{"compound": "Si(001)-(2×1) surface terminated with hydrogen except at the reaction site", "system": "gain peak (mostly the antisymmetric stretch of H bonded to B and Si) in the infrared difference spectrum (after less before, reacting groups only, field normal to the surface, 20 cm-1 line width) of the step B2H6(g) → BH3* + BH3(g) (at the two atoms of one dimer (bare Si and bare Ge)), 2.4 nm² per periodic cell", "method": "r2SCAN+rVV10", "remark": "not checked against measurements; this method's intensities are noisy on Si and Ge, and weak ones by twofold or more; the product may have lower forms", "IR intensity gained per cell (single-line equivalent at equal height) [km/mol]": 4.2}
{"compound": "O vacancy in the vicinity of the a-InGaZnO4/a-SiO2 interface (model no. 2)", "system": "2.3 Å into the amorphous InGaZnO4 from interface 1, total charge +1, reaction: H in the O vacancy → the vacancy + H on a nearby anion", "method": "DFT-r2SCAN", "remark": "one path at one site in one model; may include a change elsewhere in the stack; not checked against measurements", "activation barrier in the forward direction [eV]": 1.39}
{"compound": "clean W(110) surface", "system": "reaction Hf(NEtMe)4 → C12H31HfN4* + H* (by C-H scission; Hf(NEtMe)4 = tetrakis(ethylmethylamido)hafnium) at a full inhibitor layer of bis(dimethylamino)dimethylsilane (bound by SiMe2(NMe2)2 → SiC4H12N* + C2H6N*; 1.3 per nm²), lateral cell area 1.48 nm², under 10 Pa of gas", "method": "transition-state theory on r2SCAN+rVV10", "remark": "not checked against measurements; a product has no bond to the surface, and might desorb; an unconfirmed saddle; assumes that the H is carried off; with estimated vibrations", "log10 of the net rate per site in s⁻¹ at 150 °C, for this reaction in the absence of competing ones": -15.6, "log10 of the net rate per site in s⁻¹ at 250 °C, for this reaction in the absence of competing ones": -14.0, "log10 of the net rate per site in s⁻¹ at 350 °C, for this reaction in the absence of competing ones": -12.9}
{"compound": "Ru(0001) with a quarter monolayer of atomic oxygen adsorbed at hcp hollows in a (2×2) arrangement", "system": "Cl atom (in C2H6ClSi; bonded to Si, and to Ru of the surface) of reacted SiMe2Cl2 (split into C2H6ClSi (on O and Ru) and Cl (on Ru)), θ = 0.99 nm⁻²", "method": "r2SCAN on r2SCAN+rVV10 geometries", "remark": "other products may be lower", "atoms-in-molecules (AIM) charge on Cl in the ground state [e]": -0.71, "Bader charge of Cl with the core hole (hole charge included) [e]": -0.08, "Bader electrons gained by the adsorbate upon core-hole creation (overestimates the charge transfer)": 0.39}
{"compound": "gas-phase reaction Ru(EtCp)2 + C6H5OH → Ru(OC6H5)(EtCp) + EtCpH", "system": "second reactant: a molecular model of a phenolic hydroxyl; surface modeled: an oxidised carbon mask, or a resist; EtCpH: 1-ethylcyclopentadiene", "method": "ωB97X-D3(BJ)", "remark": "the new group bends back onto the metal, which a surface may not allow", "ΔS_rxn at 298 K and 1 bar [J/(mol K)]": 20.7, "ΣZPE(products) − ΣZPE(reactants) [kJ mol⁻¹]": -7.0}
{"compound": "gas-phase DI process e⁻ + CF3NO → 2e⁻ + CF3⁺ + NO", "system": "parent molecule: trifluoronitrosomethane", "method": "PBE0-D3(BJ)//ωB97X-D3(BJ)", "Eth (thermochemical, 0 K) [eV]": 10.65}
{"compound": "neutral hydrolysis of the SiH2-Si backbond in water on an edge of the H-capped Si10 cage model of Si(100)", "system": "microsolvated by 3 additional waters, in pure water, direct adduct-free channel", "method": "B3LYP-D4/C-PCM", "remark": "this method missed its lab check; rough, as its top isn't a saddle", "ΔG at 25 °C from the lower to the upper of the two points defining the ωB97M-V barrier [kJ mol⁻¹]": 143.1}
{"compound": "4-formula-unit perovskite SrTiO3 cell containing 1 Sc and 1 Nb in place of Ti atoms", "system": "stress-free P1 cell, most stable ordering found, pseudocubic frame with a ≤ b ≤ c, single-domain state at 0 K, strain held fixed", "method": "r2SCAN+rVV10 with PBEsol's Born charges and ε∞", "remark": "this method missed its lab check; a very soft mode makes the permittivity uncertain along one axis; functionals disagree on how polar it is; the cell is polar, so this may be a frozen ferroelectric's response; omits the quantum motion that keeps real SrTiO3 non-polar", "average static dielectric constant": 127, "static dielectric constant along a": 108, "static dielectric tensor component εbb": 109, "static dielectric constant along c": 165}
{"compound": "I in place of one Si atom 5.4 Å below the Si-terminated C49-TiSi2(021) surface", "system": "axes a < c < b", "method": "r2SCAN+rVV10 on rescaled rev-vdW-DF2 geometries", "remark": "the same calculation in rev-vdW-DF2 missed its lab check on pure metals; the real surface would probably be partly covered by its own adatoms", "E_f(I_Si) vs. HI(g) − 0.5 H2(g) and solid Si [eV]": 3.68}
{"compound": "barium-doped Hf0.5Zr0.5O2 in the polar Pca2_1 phase, Ba on 6.25% of cation sites with compensating V_O on 3.12% of O sites", "system": "(001) film, +2% biaxial strain, Hf15Zr15Ba2O62 SQS cell, single domain, axis 1 = long axis, axis 3 ∥ P (fluorite reference)", "method": "DFT (LDA)", "remark": "not checked against measurements", "d33,eff of a clamped film along the film normal [pm/V]": -7.40}
{"compound": "amorphous InGaZnO_x (In/Ga/Zn molar ratio 1/2/1)", "system": "O atom (bonded to 3 Ga; 2.92 Å from the defect) at an O vacancy (charge 0; the missing O was bonded to 3 Ga; nearest metals Ga at 1.6 Å, Ga at 1.8 Å, Ga at 2.4 Å, Zn at 2.7 Å and Ga at 3.5 Å)", "method": "LAK on r2SCAN geometries", "remark": "such values missed their lab check; a learned potential made the glass", "oxygen-17 quadrupolar coupling C_Q [MHz]": 4.96}
{"compound": "Al(CH3CH(CH2)CH3)F/Al3Ta(110) (Al termination)", "method": "rev-vdW-DF2", "nearest surface Ta distance from adsorbate Al [Å]": 2.69, "nearest-neighbour distance from adsorbate Al to surface Al [Å]": 2.78, "nearest surface Al distance from adsorbate F [Å]": 1.90, "aluminum–carbon bond length in the adsorbate [Å]": 1.98, "length of the C–C bond in the adsorbed state [Å]": 1.53, "aluminum–fluorine bond length in the adsorbate [Å]": 1.86}